Simulation summary

Calculations on As substituting for Se (site 6 of 6) in InGa3TeSe3 (P1) (1 in 12) with HSE06+D3(BJ) yield a calculated width of the largest electronic gap close to E_F of 0.379 eV and a calculated highest occupied to lowest unoccupied eigenvalue gap of 0.000 eV.